At the r2SCAN level, Y₁₂Fe₆Ge in Im3̄ shows a volume magnetization μ_0M of 0.22 T and a spin polarisation at the Fermi level of -12 %. According to r2SCAN, CaFeB₄ in Cmmm has a net magnetic moment μ of 0.00 μB per atom. According to r2SCAN+U, Mn₅Fe₄O₁₂ in P1̄ has an atomic volume of 11.2 Å³ per atom. At the r2SCAN+rVV10 level, AsTeCl in P3m1 shows a theoretical lowest direct bandgap of 1.31 eV and a theoretical E_g (with SOC) of 1.11 eV. According to r2SCAN, SrPd₂CuGa₄ in R3̄m has an atomic volume of 18.3 Å³ per atom. At the r2SCAN+rVV10 level, Cs₂CrVS₄ in Fddd shows a formation energy relative to the convex hull of 75 meV/atom, a cohesive energy of 4.07 eV/atom and a density of 3.48 g cm⁻³. At the r2SCAN level, Ba₂Zr₃O₈ in C2/m shows a mean Ba Bader volume of 26.2 Å^3, a mean Zr Bader volume of 10.4 Å^3 and a mean O Bader volume of 16.6 Å^3. According to r2SCAN+rVV10 shifted to the HSE06 gap, SrSn₃S₄ in Pm has a n_∞ of 3.22, an optical dielectric constant of 10.3, a refractive index at a wavelength of 589 nm of 3.89, an optical birefringence (λ → ∞) of 0.383, a birefringence value (Δn) at λ = 589 nm of 0.867 and a direct absorption edge (α = 1 μm⁻¹) of 1.62 eV.